When the (10-10) surface of Pb2SSe in R-3m (6.1 Å film) is calculated with DFT-PBEsol, the ionisation energy is 4.34 eV.